First-principles data

formula	space group	theory	ΔEf [eV atom⁻¹]
Sr2Pt4AgAs3 (strontium platinum silver arsenide)	#115	DFT-r2SCAN	-0.74
La2Pd2Al intermetallic	#127	DFT-r2SCAN	-0.79